DFT results

1. bare (101) surface of anatase TiO2, surface Ti atom (bonded to 5 O, and to O of the adsorbate; 0.7 Å below the adsorbate-free surface's top heavy atom) beside intact adsorbed H2O, adsorbed at a surface density of 0.86 × 10¹⁴ per cm²: r2SCAN ΔSCF on r2SCAN+rVV10 geometries (remark: less sure for a transition metal in a compound) core-level Ti 2p3/2 binding-energy shift (relative to the substrate's own line) 0.07 eV, initial-state part of the Ti 2p3/2 shift (relative to the substrate's own line) -0.14 eV, final-state (screening) part of the Ti 2p3/2 shift (relative to the substrate's own line) 0.21 eV
2. TiN(111), with a full layer of NH in the places of the next N, Ti atom (in C7H13N2Ti; bonded to 2 N and 5 C, and to N of the surface) of the adsorbed product of the step N-Ti(C5H5)(NMe2)2* + NH3 → N-Ti(C5H5)(NH2)(NMe2)* + HNMe2 (earlier: TiCp(NMe2)3 binds at N-H and loses NMe2 as HNMe2), coverage 1.08 per nm²: r2SCAN ΔSCF on r2SCAN+rVV10 geometries (remark: its lab check passed, but had no case like this; an idealized termination; the product may have lower forms; less sure for a transition metal in a compound) core-level Ti 2p3/2 binding-energy shift (relative to the substrate's own line) 1.06 eV, initial-state part of the Ti 2p3/2 shift (relative to the substrate's own line) 0.80 eV, final-state (screening) part of the Ti 2p3/2 shift (relative to the substrate's own line) 0.26 eV